First-principles data

rev-vdW-DF2 run on uncovered (110) surface of SnO2 with the rutile structure, ordered monolayer of the phosphonic acid C4H11O3P (R-PO(OH)2 → RPO3H* + H*, R = butyl, H* on a surface anion), grafting density 2.33 molecules/nm², 1 per simulation cell (remark: this kind of calculation missed its lab check; sensitive to the slab's thickness; such changes were mostly too negative; protons moved, so the layer isn't quite the equation's product) finished: coating-induced vacuum level shift without band bending = -1.22 eV
r²SCAN on r²SCAN+rVV10 geometries run on (2×1)-reconstructed Ge(100) surface with each dimer atom capped by one H, O atom (in HO3Ru; bonded to Ru, and to Ge of the surface) of reacted RuO4 (split into GeHO3Ru (with GeH from the slab, on Ge) and O (on Ge)), adsorption density 0.78 nm⁻² (remark: other products may be lower; less sure, as electrons probably drifted into a level that the hole pulls down) finished: QTAIM charge of O in the presence of the core hole, including the hole's charge = -0.69 e, ΔN_Bader of the adsorbate (core-hole state minus ground state, overestimates charge transfer) = 0.70
rev-vdW-DF2 run on OsF6 in solid form, molecular solid crystallizing in Pnma with 4 formula units in the primitive cell (remark: this method missed its lab check on differences between like compounds; melting and decomposition are ignored; the crystal's vibrations may need more k-points; the crystal's electronic state is unsure; a free molecule's electronic state is unsure; this functional's sublimation energies depend on the pseudopotentials) finished: decimal logarithm of the saturated vapour pressure in Pa at -125 °C = -1.3, decimal logarithm of the saturated vapour pressure in Pa at -75 °C = 2.5, decimal logarithm of the saturated vapour pressure in Pa at -25 °C = 4.8, decimal logarithm of the saturated vapour pressure in Pa at 25 °C = 6.3, temperature at which the vapour pressure of the solid reaches 1 Torr = 191 K
transition-state theory with Eckart tunneling on PBE0-D3(BJ)//ωB97X-D3(BJ) run on the gas-phase protolysis Ga(C2H5)2(CH3O) + CH3OH → Ga(C2H5)(CH3O)2 + C2H6 (remark: the same calculation in ωB97M-V missed its lab check on rates) finished: log₁₀ of the second-order rate constant (cm³ molecule⁻¹ s⁻¹) in the infinite-pressure limit at 100 °C = -20.4, log₁₀ of the second-order rate constant (cm³ molecule⁻¹ s⁻¹) in the infinite-pressure limit at 200 °C = -19.3, log₁₀ of the second-order rate constant (cm³ molecule⁻¹ s⁻¹) in the infinite-pressure limit at 300 °C = -18.5, log₁₀ of the second-order rate constant (cm³ molecule⁻¹ s⁻¹) in the infinite-pressure limit at 400 °C = -17.9